Calculated properties

diffusion Monte Carlo on cohesion (with LDA's fixed nodes) predicts that triclinic Ba2P2TeO9 [P-1, triclinic] has a DMC cohesive energy of 5.23 eV/atom.